Calculated properties

We ran TASK on r2SCAN geometries on S-doped 3C-SiC (F-43m, 7.6×10²⁰ cm⁻³, 1.56% of Si sites substituted) (neutral dopants in a periodic supercell, lattice constants fixed at the undoped r2SCAN values, -43m site symmetry, without SOC) (remark: the same calculation in HSE06 missed its lab check; another form is close in energy, and other methods may prefer it) and found that its computed Eg(doped) − Eg(undoped), taken between host-like band edges is -0.102 eV.

We ran LAK on r2SCAN geometries on P63mc 4H-SiC with 1.56% substitution of Si by V (7.6×10²⁰ cm⁻³) (ordered neutral k-site dopants, 4 C neighbors, undoped-host lattice (r2SCAN), site sym. m, w/o SOC) (remark: not checked against measurements; another form is close in energy, and other methods may prefer it; other states lie between the host-like edges) and found that its computed Eg(doped) − Eg(undoped), taken between host-like band edges is 0.009 eV.

We ran LAK on r2SCAN geometries on α-Ga2O3 (R-3c) with Ge on 1.56% of the Ga sites (6.5×10²⁰ cm⁻³) (periodic array of neutral dopants, at the undoped r2SCAN lattice, no spin-orbit coupling) (remark: the same calculation in HSE06 missed its lab check) and found that its computed Eg(doped) − Eg(undoped), taken between host-like band edges is -0.055 eV.

When B-doped GaSb (F-43m, 5.5×10²⁰ cm⁻³, 3.12% of Ga sites substituted) (ordered doping with neutral centers, lattice parameters constrained to undoped r2SCAN+rVV10 values, excluding spin-orbit coupling) is calculated with TASK on r2SCAN geometries (remark: the same calculation in HSE06 missed its lab check; other states lie between the host-like edges), the computed Eg(doped) − Eg(undoped), taken between host-like band edges is -0.089 eV.

When Se-doped AlAs (F-43m, 3.4×10²⁰ cm⁻³, 1.56% of As sites substituted) (periodically doped with neutral impurities, r2SCAN cell parameters from before doping, excluding SOC) is calculated with r²SCAN (remark: the same calculation in HSE06 missed its lab check), the computed Eg(doped) − Eg(undoped), taken between host-like band edges is -0.005 eV.

When Ce-doped α-Ga2O3 (R-3c) with 3.12% of the Ga sites substituted (1.3×10²¹ cm⁻³) (periodically doped with neutral impurities, r2SCAN cell parameters from before doping, excluding SOC) is calculated with TASK on r2SCAN geometries (remark: the same calculation in HSE06 missed its lab check; dopant states pin the Fermi level, so the carrier count is an estimate), the computed Eg(doped) − Eg(undoped), taken between host-like band edges is 0.153 eV.

We ran r²SCAN on In2O3 (Ia-3) with Se on 6.25% of the In sites (1.9×10²¹ cm⁻³) (periodic array of neutral dopants, site beside 6 O, at the undoped r2SCAN lattice, site symmetry 1, no spin-orbit coupling) (remark: the same calculation in HSE06 missed its lab check; another form is close in energy, and other methods may prefer it) and found that its computed Eg(doped) − Eg(undoped), taken between host-like band edges is 0.412 eV.

When Br-doped cubic ZnS (F-43m) with 3.12% of the S sites substituted (8.0×10²⁰ cm⁻³) (periodically doped with neutral impurities, r2SCAN cell parameters from before doping, excluding SOC) is calculated with HSE06 on r2SCAN geometries (remark: this method missed its lab check), the computed Eg(doped) − Eg(undoped), taken between host-like band edges is -0.086 eV.